surface reaction COOH_ads → CO_ads + OH_ads on Mo3Si(110), Si termination by harmonic transition-state theory on r2SCAN+rVV10//rev-vdW-DF2 (remark: the same calculation in rev-vdW-DF2 missed its lab check on barriers; the saddle is mainly another motion than the bond's breaking) → decadic logarithm of the forward rate coefficient in s⁻¹ at 200 °C 6.1, decadic logarithm of the forward rate coefficient in s⁻¹ at 300 °C 7.4, decadic logarithm of the forward rate coefficient in s⁻¹ at 400 °C 8.3, log10 kb (s⁻¹ per site, unit coverages) at 300 °C -4.5
SiBr2I(ads) → SiBr2(ads) + I(ads) on hexagonal MoSi2(10-11) (Si termination) by harmonic transition-state theory on r2SCAN+rVV10//rev-vdW-DF2 (remark: the same calculation in rev-vdW-DF2 missed its lab check on barriers; the surface itself rearranges) → decadic logarithm of the forward rate coefficient in s⁻¹ at 200 °C 11.6, decadic logarithm of the forward rate coefficient in s⁻¹ at 300 °C 11.8, decadic logarithm of the forward rate coefficient in s⁻¹ at 400 °C 12.0, log10 kb (s⁻¹ per site, unit coverages) at 300 °C 4.0
reaction MoCp(CO)2(NO)* + O* → Mo(cyclo[CCHCHCHCH])(CO)2(NO)* + OH* on Mo(321) by harmonic transition-state theory on r2SCAN+rVV10//rev-vdW-DF2 (remark: the same calculation in rev-vdW-DF2 missed its lab check on barriers) → log10 k_fwd (s⁻¹ per site, unit coverages) at 200 °C -7.9, log10 k_fwd (s⁻¹ per site, unit coverages) at 300 °C -4.3, log10 k_fwd (s⁻¹ per site, unit coverages) at 400 °C -1.7, log10 kb (s⁻¹ per site, unit coverages) at 300 °C -3.7
reaction Ru(acac)* → Ru* + acac* on Ru(0001), acac: acetylacetonate by harmonic transition-state theory on optB88-vdW//rev-vdW-DF2 (remark: the same calculation in rev-vdW-DF2 missed its lab check on barriers) → decadic logarithm of the forward rate coefficient in s⁻¹ at 200 °C 5.5, decadic logarithm of the forward rate coefficient in s⁻¹ at 300 °C 6.6, decadic logarithm of the forward rate coefficient in s⁻¹ at 400 °C 7.4, log10 kb (s⁻¹ per site, unit coverages) at 300 °C 7.7
reaction HCl* → Cl* + H* on Si-terminated C54-TiSi2(111) precovered with 7.3 Cl per nm², in-plane cell area 1.36 nm² by harmonic transition-state theory on RPBE//rev-vdW-DF2 (remark: the surface itself rearranges; the layer rearranges into a lower form than its reference; the layer has a lower arrangement that the search missed; counts from the reactant's rearranged layer; the top may be too high, as its layer is in a higher form than the reactant's; may include a further rebuilding of the surface; the reactant is unbound in this method, so this means little) → decadic logarithm of the forward rate coefficient in s⁻¹ at 200 °C 9.4, decadic logarithm of the forward rate coefficient in s⁻¹ at 300 °C 9.8, decadic logarithm of the forward rate coefficient in s⁻¹ at 400 °C 10.0
surface reaction MoO2(NH)Br2(ads) + H(ads) → MoO2(NH)Br(ads) + HBr(ads) on Mo/N-terminated β-Mo2N(001) by harmonic transition-state theory on optB88-vdW//rev-vdW-DF2 (remark: the same calculation in rev-vdW-DF2 missed its lab check on barriers; close to its periodic image, so may depend on the cell's size; only an estimate, as no saddle converged) → log10 k_fwd (s⁻¹ per site, unit coverages) at 200 °C -3.5, log10 k_fwd (s⁻¹ per site, unit coverages) at 300 °C -0.4, log10 k_fwd (s⁻¹ per site, unit coverages) at 400 °C 1.8
the reaction Ir(CO)* → Ir* + CO* on Ir(111) by harmonic transition-state theory on optB88-vdW//rev-vdW-DF2 (remark: the same calculation in rev-vdW-DF2 missed its lab check on barriers) → decadic logarithm of the forward rate coefficient in s⁻¹ at 200 °C 6.9, decadic logarithm of the forward rate coefficient in s⁻¹ at 300 °C 7.9, decadic logarithm of the forward rate coefficient in s⁻¹ at 400 °C 8.5, log10 kb (s⁻¹ per site, unit coverages) at 300 °C 9.3
the reaction CH2CHCCH* → CHCHCCH* + H* on Cu(111) by harmonic transition-state theory on r2SCAN+rVV10//rev-vdW-DF2 (remark: the same calculation in rev-vdW-DF2 missed its lab check on barriers) → decadic logarithm of the forward rate coefficient in s⁻¹ at 200 °C 2.2, decadic logarithm of the forward rate coefficient in s⁻¹ at 300 °C 4.0, decadic logarithm of the forward rate coefficient in s⁻¹ at 400 °C 5.3, log10 kb (s⁻¹ per site, unit coverages) at 300 °C 6.5, log10 of the reactive sticking probability at 300 °C 0.0
reaction CH3* → CH2* + H* on Al-terminated RuAl(100) precovered with 7.4 CH3 per nm², in-plane cell area 1.07 nm² by harmonic transition-state theory on RPBE//rev-vdW-DF2 (remark: the layer rearranges into a higher form than its reference, and a lower one may exist) → decadic logarithm of the forward rate coefficient in s⁻¹ at 200 °C -2.1, decadic logarithm of the forward rate coefficient in s⁻¹ at 300 °C 0.5, decadic logarithm of the forward rate coefficient in s⁻¹ at 400 °C 2.4
the reaction CH3N(CH3)CH2CH2NCH3* → CH3N(CH3)CH2CH2NCH2* + H* on Si-terminated CoSi2(111) by harmonic transition-state theory on r2SCAN+rVV10//rev-vdW-DF2 (remark: the same calculation in rev-vdW-DF2 missed its lab check on barriers) → decadic logarithm of the forward rate coefficient in s⁻¹ at 200 °C 0.9, decadic logarithm of the forward rate coefficient in s⁻¹ at 300 °C 3.1, decadic logarithm of the forward rate coefficient in s⁻¹ at 400 °C 4.6, log10 kb (s⁻¹ per site, unit coverages) at 300 °C 5.5
surface reaction Ta(NH2)I3(a) → Ta(NH2)I2(a) + I(a) on the N termination of ε-TaN(10-11) by harmonic transition-state theory on RPBE//rev-vdW-DF2 (remark: further bonds break past the saddle) → decadic logarithm of the forward rate coefficient in s⁻¹ at 200 °C 12.2, decadic logarithm of the forward rate coefficient in s⁻¹ at 300 °C 12.2, decadic logarithm of the forward rate coefficient in s⁻¹ at 400 °C 12.2, log10 kb (s⁻¹ per site, unit coverages) at 300 °C 5.1
the reaction CH3C(CH3)NCHCH* → CH3CCH3* + CHCHN* on Si-terminated NiSi2(111) by harmonic transition-state theory on r2SCAN+rVV10//rev-vdW-DF2 (remark: the same calculation in rev-vdW-DF2 missed its lab check on barriers) → decadic logarithm of the forward rate coefficient in s⁻¹ at 200 °C 7.4, decadic logarithm of the forward rate coefficient in s⁻¹ at 300 °C 8.6, decadic logarithm of the forward rate coefficient in s⁻¹ at 400 °C 9.4, log10 kb (s⁻¹ per site, unit coverages) at 300 °C 10.9
surface reaction Al(CH3)BrCl_ads → AlBrCl_ads + CH3_ads on Al3Ta(110), Al termination by harmonic transition-state theory on RPBE//rev-vdW-DF2 (remark: the saddle has no imaginary mode on a rigid slab) → decadic logarithm of the forward rate coefficient in s⁻¹ at 200 °C 4.0, decadic logarithm of the forward rate coefficient in s⁻¹ at 300 °C 5.5, decadic logarithm of the forward rate coefficient in s⁻¹ at 400 °C 6.5, log10 kb (s⁻¹ per site, unit coverages) at 300 °C 9.1, log10 of the reactive sticking probability at 300 °C -2.3
breakdown of Si2 already adsorbed on mixed aluminum/nickel-terminated NiAl(110) into 2 adsorbed silicon atoms by harmonic transition-state theory on r2SCAN+rVV10//rev-vdW-DF2 (remark: the same calculation in rev-vdW-DF2 missed its lab check on barriers; the saddle has no imaginary mode on a rigid slab) → decadic logarithm of the forward rate coefficient in s⁻¹ at 200 °C 8.6, decadic logarithm of the forward rate coefficient in s⁻¹ at 300 °C 9.3, decadic logarithm of the forward rate coefficient in s⁻¹ at 400 °C 9.8, log10 kb (s⁻¹ per site, unit coverages) at 300 °C 12.3
SiI3OC(CH3)(CHC(CH3)(O))(a) fragmentation to acac(a) + SiI3(a) on (011)-oriented, Si-terminated RhSi (MnP type, axes chosen so that b < a < c), acac: acetylacetonate by harmonic transition-state theory on optB88-vdW//rev-vdW-DF2 (remark: the same calculation in rev-vdW-DF2 missed its lab check on barriers; a lower, chelated state may have been missed; only an estimate, as no saddle converged; a reactant or product has no intact minimum; further bonds break past the saddle) → decadic logarithm of the forward rate coefficient in s⁻¹ at 200 °C 6.6, decadic logarithm of the forward rate coefficient in s⁻¹ at 300 °C 7.6, decadic logarithm of the forward rate coefficient in s⁻¹ at 400 °C 8.3
elementary step Ir(CH2CHCH2)2(CH2CHCH)* → Ir(CH2CHCH2)2* + CH2CHCH* on IrAl(110) with mixed Al/Ir termination by harmonic transition-state theory on rev-vdW-DF2 (remark: this method missed its lab check on barriers) → decadic logarithm of the forward rate coefficient in s⁻¹ at 200 °C 7.3, decadic logarithm of the forward rate coefficient in s⁻¹ at 300 °C 8.4, decadic logarithm of the forward rate coefficient in s⁻¹ at 400 °C 9.1
cyclo[CH(O)CH2CH2CHCHCH2CH2CH]* + O* → cyclo[CCH2CH2CH(O)CHCH2CH2CH]* + OH* on Rh(111) by harmonic transition-state theory on RPBE//rev-vdW-DF2 → log10 k_fwd (s⁻¹ per site, unit coverages) at 200 °C 2.1, log10 k_fwd (s⁻¹ per site, unit coverages) at 300 °C 4.1, log10 k_fwd (s⁻¹ per site, unit coverages) at 400 °C 5.5, log10 kb (s⁻¹ per site, unit coverages) at 300 °C 3.4
the reaction Co(CO)(NO)* → Co(NO)* + CO* on Co(0001) by harmonic transition-state theory on optB88-vdW//rev-vdW-DF2 (remark: the same calculation in rev-vdW-DF2 missed its lab check on barriers; a ligand is bound by another atom than usual) → decadic logarithm of the forward rate coefficient in s⁻¹ at 200 °C 9.8, decadic logarithm of the forward rate coefficient in s⁻¹ at 300 °C 10.4, decadic logarithm of the forward rate coefficient in s⁻¹ at 400 °C 10.9, log10 kb (s⁻¹ per site, unit coverages) at 300 °C 11.4
dissociation of adsorbed Hacac into adsorbed acac and H on Pt(111), Hacac: acetylacetone (enol), acac: acetylacetonate by harmonic transition-state theory on r2SCAN+rVV10//rev-vdW-DF2 (remark: the same calculation in rev-vdW-DF2 missed its lab check on barriers) → decadic logarithm of the forward rate coefficient in s⁻¹ at 200 °C 8.1, decadic logarithm of the forward rate coefficient in s⁻¹ at 300 °C 9.2, decadic logarithm of the forward rate coefficient in s⁻¹ at 400 °C 10.0, log10 kb (s⁻¹ per site, unit coverages) at 300 °C 9.2, log10 of the reactive sticking probability at 300 °C 0.0
the reaction WOCl2* → WOCl* + Cl* on W(110) by harmonic transition-state theory on rev-vdW-DF2 (remark: this method missed its lab check on barriers) → decadic logarithm of the forward rate coefficient in s⁻¹ at 200 °C 10.2, decadic logarithm of the forward rate coefficient in s⁻¹ at 300 °C 10.6, decadic logarithm of the forward rate coefficient in s⁻¹ at 400 °C 10.9, log10 kb (s⁻¹ per site, unit coverages) at 300 °C 3.3
reaction Sc(Cp)* + H* → Sc* + CpH* on Al/Sc-terminated Al3Sc(111) by harmonic transition-state theory on optB88-vdW//rev-vdW-DF2 (remark: the same calculation in rev-vdW-DF2 missed its lab check on barriers; the saddle is only one stage's, and another may be higher; DFT didn't follow the whole path) → log10 k_fwd (s⁻¹ per site, unit coverages) at 200 °C -18.6, log10 k_fwd (s⁻¹ per site, unit coverages) at 300 °C -13.2, log10 k_fwd (s⁻¹ per site, unit coverages) at 400 °C -9.5, log10 kb (s⁻¹ per site, unit coverages) at 300 °C 7.2
the reaction AlH(N(CH3)3)* → Al(N(CH3)3)* + H* on Al/Rh-terminated RhAl(110) by harmonic transition-state theory on optB88-vdW//rev-vdW-DF2 (remark: the same calculation in rev-vdW-DF2 missed its lab check on barriers) → decadic logarithm of the forward rate coefficient in s⁻¹ at 200 °C 13.0, decadic logarithm of the forward rate coefficient in s⁻¹ at 300 °C 13.1, decadic logarithm of the forward rate coefficient in s⁻¹ at 400 °C 13.1, log10 kb (s⁻¹ per site, unit coverages) at 300 °C 11.2